DFT results

Bi2CuCoO6 (P1) was studied in HSE06+D3, where its atomic volume equals 12 Å³/atom.
Within HSE06, lithium perrhenate (LiReO₄) (P6₃mc) is found to have a computed band gap of 6.0 eV.
Within the RPA on formation and cohesion (on r2SCAN's orbitals), Sr₂Sn₂Te (R3̄m) is found to have a RPA cohesive energy of 3.53 eV per atom.
Li2PtS3 (C2/m) was studied in r2SCANh, where its formation energy equals -1.0 eV per atom.
ZrMo2O5 (P-1) was studied in r2SCAN, where its atomic volume equals 12 Å³/atom.
MgB₁₀H₈ (110) (C2/c) was studied in r2SCAN, where its surface formation energy equals 0.4 J/m2.
PtTiF7 (I4/mmm) was studied in r2SCAN+rVV10, where its magnetic moment per atom equals 0.0 μB/atom.
BiCuNi₂O₆ (Pnnm) was studied in r2SCAN+U+rVV10, where its maximum local magnetic moment equals 1.62 Bohr magnetons, its μ0M equals 0.00 T and its lowest energy among non-FM spin configurations, referenced to FM equals -50 meV per magnetic atom.
MnOsB₂ (P6̄m2) was studied in r2SCAN, where its atomic volume equals 10 Å³/atom.
Within r2SCAN, Co₂Ni₁₃ (P1̄) is found to have a formation energy of 0.0 eV per atom.
Sc₃B (Pnma) was studied in r2SCAN, where its atomic volume equals 19 Å³/atom.
Within r2SCAN, Sc₂Fe₃Si₃ (Cmcm) is found to have a magnetic moment per atom of 0.0 μB/atom.
Within r2SCAN+rVV10, Ag₂SnTe₃ (P3̄m1) is found to have a formation energy of 0.0 eV per atom.
C₁₄H₈N₂Se (P2₁) was studied in r2SCAN+D4, where its formation energy equals 0.1 eV per atom.
Mg₂Fe₆Ni₆As₇ (P6̄) was studied in r2SCAN, where its magnetic moment per atom equals 0.2 μB/atom.
Within r2SCAN, Ru₄O₉ (100) (C2/c) is found to have a surface formation energy of 1.0 J/m2.